First-principles data

Calculations on TeSe3O8 (space group C2) with HSE06 (remark: doubtful: it includes the strain energy of another functional's geometry) yield a mixing energy relative to TeO2 and SeO2 in the P41212 structure of -13.83 meV atom⁻¹.